First-principles data

We ran PET-MAD-S 1.6 (machine-learned potential) on Sc3GaO6 in R3, no. 146 (+3% biaxial strain in the (11-20) plane, other dimensions held) and found that its energy relative to the unstrained cell is 24.76 meV/atom and its mean in-plane stress, positive in tension is 11.07 GPa.

When TiPtSi in F-43m, no. 216 (-0.5% uniaxial strain along [001]) is calculated with RPBE, the energy relative to the unstrained cell is 0.166 meV/atom and the uniaxial stress, positive in tension is -0.613 GPa.

We ran Stillinger-Weber (force field) on Hg4ZnSe5 in R3m, no. 160 (+1% biaxial strain in the (0001) plane) and found that its energy relative to the unstrained cell is 1.575 meV/atom and its mean in-plane stress, positive in tension is 0.934 GPa.

We ran MACE-MPA-0 (machine-learned potential) on Ag2S in Cmcm, no. 63 (-2.4% biaxial strain in the (100) plane) (remark: doubtful: it relaxed to a cell whose proportions differ from the given one's by over 8%) and found that its energy relative to the unstrained cell is 1.086 meV/atom and its mean in-plane stress, positive in tension is -0.215 GPa.

When rhombohedral Al4C3 (+1.5% biaxial strain in the (11-20) plane) is calculated with DFT (PBEsol), the energy relative to the unstrained cell is 5.585 meV/atom and the mean in-plane stress, positive in tension is 5.150 GPa.

When In3GaTe2Se2 in P3m1, no. 156 (-3% uniaxial strain along [1-100]) is calculated with r2SCAN+rVV10, the energy relative to the unstrained cell is 5.395 meV/atom and the uniaxial stress, positive in tension is -1.839 GPa.

When SnSi7 in P-43m, no. 215 (-1% biaxial strain in the (001) plane) is calculated with optB88-vdW, the energy relative to the unstrained cell is 2.076 meV/atom and the mean in-plane stress, positive in tension is -1.528 GPa.

When HfSi2O6 in C222, no. 21 (+1.8% shear strain between [100] and [010]) is calculated with DFT (PBE), the energy relative to the unstrained cell is 0.466 meV/atom and the shear stress is 0.487 GPa.

When Hf2SSe3 in P-3m1 (+1% biaxial strain in the (0001) plane) is calculated with CHGNet 0.3.0+D3(BJ) (machine-learned potential), the energy relative to the unstrained cell is 0.795 meV/atom and the mean in-plane stress, positive in tension is 0.569 GPa.

When BiAlSb2Te6 in R3m (+1.6% biaxial strain in the (0001) plane) is calculated with optB88-vdW, the energy relative to the unstrained cell is 3.592 meV/atom and the mean in-plane stress, positive in tension is 0.982 GPa.

When CdZnS2 in P3m1, no. 156 (+4.5% biaxial strain in the (11-20) plane) is calculated with Stillinger-Weber (force field), the energy relative to the unstrained cell is 35.47 meV/atom and the mean in-plane stress, positive in tension is 5.306 GPa.

When Si2CN4 in Aea2 (+2.4% biaxial strain in the (001) plane, other dimensions held) is calculated with PW91, the energy relative to the unstrained cell is 17.33 meV/atom and the mean in-plane stress, positive in tension is 8.709 GPa.

When W2S3Se in Cm, no. 8 (+2% biaxial strain in the (100) plane, other dimensions held) is calculated with DFT (LDA) (remark: doubtful: it includes the strain energy of another functional's geometry), the energy relative to the unstrained cell is 21.91 meV/atom.

When hcp Co in P63/mmc, no. 194 (-1% biaxial strain in the (0001) plane) is calculated with MACE-MPA-0 (machine-learned potential), the energy relative to the unstrained cell is 3.006 meV/atom and the mean in-plane stress, positive in tension is -4.579 GPa.

When WC-type ZrTe (+0.75% biaxial strain in the (0001) plane) is calculated with MACE-MPA-0 (machine-learned potential), the energy relative to the unstrained cell is 1.241 meV/atom and the mean in-plane stress, positive in tension is 1.118 GPa.

When diamond (C) (-3% uniaxial strain along [001]) is calculated with vdW-DF-cx, the energy relative to the unstrained cell is 16.42 meV/atom and the uniaxial stress, positive in tension is -30.69 GPa.